At the r2SCAN level, In substituting for Cd in NaCl-type cadmium selenide (1 out of 27) shows a cell parameter a of 5.689 Å, a mean dopant-site bond length (CN = 6) of 2.798 Å and a change in cell volume per atom of 0.193 %.
According to r2SCAN, Mo4Ti3ZrGe4 (Pm, #6) has a calculated band gap of 0.00 eV.
According to HSE06, the (0 0 1) surface of MoNbSi (Pnma, #62) (8.0 Å thick layer) (remark: doubtful: it includes the strain energy of another functional's geometry) has a surface energy per unit area of 2.65 J/m2.
According to v2-sregTM, a thin (001)-oriented layer of MoNb2Ti4 (approximately 12 Å in thickness, {11-20}-oriented with respect to the parent hexagonal axes) has a WF of 4.01 eV.